Calculated properties

tetragonal ZnScY<sub>2</sub>C (P4/mmm, tetragonal) / r²SCAN / colour CIELAB (L*) 70 / colour CIELAB (a*) -4 / colour CIELAB (b*) -6 / colour CIELAB (C*) 7
tetragonal SnAlZr<sub>4</sub> (I422, tetragonal) / r²SCAN / colour CIELAB (L*) 77 / colour CIELAB (a*) 0.00 / colour CIELAB (b*) 0.00 / colour CIELAB (C*) 1
tetragonal Pt<sub>3</sub>CoSc<sub>4</sub> (I4/mmm, tetragonal) / r²SCAN / colour CIELAB (L*) 75 / colour CIELAB (a*) 5 / colour CIELAB (b*) 16 / colour CIELAB (C*) 17
rhombohedral Ga<sub>2</sub>Cu<sub>7</sub>Ca<sub>3</sub> (R-3m, rhombohedral) / r²SCAN / colour CIELAB (L*) 86 / colour CIELAB (a*) -2 / colour CIELAB (b*) 10 / colour CIELAB (C*) 10
NiAs-type MoN / r²SCAN / colour CIELAB (L*) 76 / colour CIELAB (a*) 3 / colour CIELAB (b*) -2 / colour CIELAB (C*) 3
Zr5AuZn4 (P4/mmm) / r²SCAN / colour CIELAB (L*) 79 / colour CIELAB (a*) -2 / colour CIELAB (b*) 4 / colour CIELAB (C*) 4
monoclinic Zn<sub>3</sub>Pd<sub>2</sub>Sr<sub>2</sub> (C2/m, monoclinic) / r²SCAN / colour CIELAB (L*) 81 / colour CIELAB (a*) 0.00 / colour CIELAB (b*) 16 / colour CIELAB (C*) 16
tetragonal Ga<sub>4</sub>AuCu<sub>3</sub>Y<sub>2</sub> (P-4m2, tetragonal) / r²SCAN / colour CIELAB (L*) 78 / colour CIELAB (a*) 8 / colour CIELAB (b*) 7 / colour CIELAB (C*) 11
orthorhombic Sc<sub>3</sub>CBi (Cmcm, orthorhombic) / r²SCAN / colour CIELAB (L*) 70 / colour CIELAB (a*) -1 / colour CIELAB (b*) -1 / colour CIELAB (C*) 2
La2Ni4InAl (P-3m1) / r²SCAN / colour CIELAB (L*) 79 / colour CIELAB (a*) 0.00 / colour CIELAB (b*) 7 / colour CIELAB (C*) 7
tetragonal GaHfRh<sub>2</sub> (I4/mmm, tetragonal) / r²SCAN / colour CIELAB (L*) 73 / colour CIELAB (a*) 0.00 / colour CIELAB (b*) -1 / colour CIELAB (C*) 1
monoclinic La<sub>6</sub>CP<sub>2</sub>S<sub>3</sub> (C2/m, monoclinic) / r²SCAN+rVV10 / colour CIELAB (L*) 55 / colour CIELAB (a*) -5 / colour CIELAB (b*) -5 / colour CIELAB (C*) 7